According to rev-vdW-DF2, CCCCC on Mo(110) has a shortest adsorbate-to-substrate C–Mo bond distance of 2.04 Å and a r_max(C–C), adsorbate-internal bonds of 1.45 Å.